At the r²SCAN+D3(BJ) level, VMo2WS8 [Imm2] (-1.2% (010) biaxial strain) shows a density of states within about 0.4 eV of the Fermi energy of 0.238 states/eV per atom, an energy relative to the unstrained structure of 4.676 meV atom⁻¹ and a mean in-plane stress (negative in compression) of -3.535 GPa.

At the PET-OMat-S+D3(BJ) (machine-learned potential) level, ordered AlSe0.5S0.5 [P-6m2] shows a formation energy from the elements of -0.77 eV atom⁻¹.